Calculated properties

We ran transition-state theory on ωB97M-V//r²SCAN+rVV10 on the reaction O-[C3H9Si]* + Hf(MeCp)2Me2 → O-Hf(MeCp)2Me* + [C3H9Si]Me (Hf(MeCp)2Me2 = dimethylbis(methylcyclopentadienyl)hafnium) at a full inhibitor layer of (dimethylamino)trimethylsilane (bound by SiMe3(NMe2) + H* → SiC3H9* + C2H7N; 2.8 per nm²) on amorphous SiO$_2$ with 4.1 OH/nm² (10 Pa gas pressure, 1.45 nm² cell) (remark: not checked against measurements; a higher saddle may lie on the way; one patch of a glass that a learned potential made; the slab has a lower form; with estimated vibrations) and found that its log10(r$_{net}$ / s⁻¹) per site at 150 °C, competing reactions neglected is -31.0, its log10(r$_{net}$ / s⁻¹) per site at 250 °C, competing reactions neglected is -25.5 and its log10(r$_{net}$ / s⁻¹) per site at 350 °C, competing reactions neglected is -21.8.

We ran B2GP-PLYP-D3(BJ)//ωB97X-D3(BJ) on the gas-phase dissociative electron attachment e⁻ + HNEt2 → NHEt + C2H5⁻ (parent molecule: diethylamine) (remark: not checked against measurements) and found that its thermodynamic threshold (T = 0 K) is 3.70 eV.

We ran transition-state theory on optB88-vdW//r²SCAN+rVV10 on the reaction MoO2Cl2 → MoO2Cl* + Cl* at a full inhibitor layer of trimethoxy(phenyl)silane (bound by SiPh(OMe)3 → SiC9H13O3* + ½ H2; 1.3 per nm²), less one molecule per cell, on Mo(110) (clean surface) (10 Pa gas pressure, 1.54 nm² cell) (remark: not checked against measurements; an upper limit; with estimated vibrations) and found that its log10(r$_{net}$ / s⁻¹) per site at 250 °C, competing reactions neglected is 4.2, its log10(r$_{net}$ / s⁻¹) per site at 400 °C, competing reactions neglected is 4.2 and its log10(r$_{net}$ / s⁻¹) per site at 550 °C, competing reactions neglected is 4.1.

We ran ωB97X-D3(BJ) on gaseous WCp(CO)2(NO)⁻ (doublet, anion of: dicarbonyl(cyclopentadienyl)(nitrosyl)tungsten) and found that its ZPE correction is 2.931 eV.

We ran r²SCAN+rVV10 on initially bare bixbyite-type In$_2$O$_3$(111) after O → 2 Cl exchange at 3.4 O sites per nm² (in-plane supercell area: 1.78 nm2) (remark: a rebuilt layer, which a real surface needn't reach) and found that its E$_{HOMO}$ of the slab (vs. vacuum level) is -7.23 eV and its E$_{LUMO}$ − E$_{vac}$ of the slab is -5.70 eV.

When the reaction cymene* + O* → cyclo[C(C(CH3)2)CHCHC(CH3)CHCH]* + OH* on Ru(10-11) (cymene: p-cymene) is calculated with RPBE//rev-vdW-DF2 (remark: not checked against measurements), the reaction energy relative to isolated adsorbed species, without coadsorbate interactions is 0.33 eV.

We ran r²SCAN-D4//ωB97X-D3(BJ) on the gas-phase ion-pair formation e⁻ + tBuSH → tBu⁺ + SH⁻ + e⁻ (parent molecule: tert-butanethiol) (remark: not checked against measurements) and found that its thermodynamic threshold (T = 0 K) is 7.32 eV.

When CH$_3$C(O)O adsorbed on the Co (0001) facet is calculated with r²SCAN+rVV10//rev-vdW-DF2 (remark: the same calculation in rev-vdW-DF2 missed its lab check), the formation energy relative to CH$_4$(g), H$_2$O(g) and H$_2$(g) is 1.50 eV.